Computed values

- orthorhombic Cd(NO3)(OH)·H2O (space group Pbca, orthorhombic): r2SCAN+rVV10 2p-projected electron count per O site in the occupied bands 4.8, band center ε_2p − E_VBM of occupied O states -3.20 eV
- Pt8CuGa2 (space group C2/m): DFT (r2SCAN) ε_2^inter(0.5 eV) 101, ε_2^inter(0.75 eV) 62, ε_2^inter(1 eV) 59, ε_2^inter(1.25 eV) 48, ε_2^inter(1.5 eV) 36, ε_2^inter(2 eV) 23
- orthorhombic RaPoI (space group Immm, orthorhombic): r2SCAN+rVV10 shifted to the HSE06 gap refractive index n along [100] at λ = 589 nm 2.26, refractive index along the b axis at 589 nm 3.04, refractive index along the c axis at 589 nm 2.24
- monoclinic LiLuCl4 (space group P2/c, monoclinic): r2SCAN+rVV10 magnitude of C_Q(Lu) 353 MHz, highest ν_NQR(Lu) 73.9 MHz